Calculated properties

1. PdTeI₂ [P2₁/m, no. 11], two-dimensional (2D) nanosheet, 2-layer stack: TM electron affinity (EA) 5.41 eV
2. LiUN₂ (0 0 1) [I4₁/amd, no. 141], d_slab = 8.3 Å: r²SCAN electron affinity (EA) 1.89 eV
3. LiTlCl4 [C2/m], sheet, 3 layers: DFT-LDA electron affinity (EA) 5.84 eV
4. WMoS2Te2 [P2/m], sheet, 1 layer: optB88-vdW (remark: doubtful) electron affinity (EA) 3.27 eV
5. Li₂NbO₃ (0 1 0) [C2/m, no. 12], d_slab = 8.8 Å: r2SCAN+D3(BJ)-ATM electron affinity (EA) 2.80 eV
6. Na₆OTe₂ (101̄0) [P3̄m1, no. 164], d_slab = 5.9 Å: HSE12s electron affinity (EA) 3.45 eV
7. InAlAsSb (112̄0) [P3m1, no. 156], d_slab = 8.6 Å: r²SCAN electron affinity (EA) 3.79 eV
8. Zr₃TiS₈ [R3̄m, no. 166], two-dimensional (2D) nanosheet, 2-layer stack: HSE06+D3 electron affinity (EA) 5.44 eV
9. GaAlNAs (1 0 0) [Pmn2₁, no. 31], d_slab = 8.7 Å: GGA-PBEsol electron affinity (EA) 4.03 eV
10. CdHgSSe (1 0 0) [Pmn2₁, no. 31], d_slab = 6.3 Å: r²SCAN electron affinity (EA) 4.21 eV
11. LiBr, (112̄0)-oriented film, roughly 8 Å in thickness, outermost Br sites occupied by I: PBEsol+D3(BJ) electron affinity (EA) 2.24 eV
12. Cs2AgCuO4 [Amm2], (010) surface, 13.0 Å film: HISS electron affinity (EA) 2.12 eV
13. FeAsTe (0 1 0) [P2₁/c, no. 14], d_slab = 6.0 Å: GGA-PBEsol electron affinity (EA) 4.88 eV
14. BeTlBr₃ (0 0 1) [C2/m, no. 12], d_slab = 10.8 Å: GGA-PBEsol electron affinity (EA) 3.03 eV
15. BaSiF₆ (1 1 0) [Fm3̄m, no. 225], d_slab = 12.1 Å: GGA-PBEsol electron affinity (EA) 2.24 eV
16. ScSeS (1 1 0) [P1̄, no. 2], d_slab = 11.5 Å: HISS electron affinity (EA) 4.27 eV
17. Pb₄SnSe₄Te (0 1 0) [Cm, no. 8], d_slab = 8.7 Å: r²SCAN electron affinity (EA) 3.47 eV
18. Hf₂ZrS₄Se₂ [Cm, no. 8], two-dimensional (2D) nanosheet, 1 ML: MGGAC (remark: doubtful) electron affinity (EA) 5.18 eV
19. InAl4As3Sb2 [Imm2], (010) surface, 8.4 Å film: mTASK electron affinity (EA) 3.45 eV
20. BiSbSeTe₂ [R3̄m, no. 166], two-dimensional (2D) nanosheet, 2-layer stack: rev-vdW-DF2 electron affinity (EA) 4.82 eV
21. K₂MgGeS₄ (1 0 0) [I4̄2m, no. 121], d_slab = 3.8 Å: GGA-PBEsol electron affinity (EA) 3.17 eV
22. Cd₃SnSe₄ (1 0 0) [I4̄2m, no. 121], d_slab = 12.5 Å: r2SCAN+D3(BJ) electron affinity (EA) 4.75 eV
23. Ag₂InGaTe₄ (1 0 0) [I4̄2m, no. 121], d_slab = 15.7 Å: HSE electron affinity (EA) 3.85 eV
24. Te₂As₂Se, neutral Te antisite on the Se site in a sheet, 60-atom supercell: r²SCAN electron affinity (EA) 4.06 eV